Simulation summary

Task: estimate the HSE06@PBE result for monoclinic NbO₄Y (P2₁) (-2.4% biaxial strain in the (100) plane).
Answer: theoretical band gap 4.4 eV
Experimentally, unstrained NbO4Y (C2/c) has an optical gap of 4.3 eV (luminescence excitation spectrum).

Task: estimate the PBEsol result for HfSiC2 (P3m1).
Answer: theoretical band gap 0.9 eV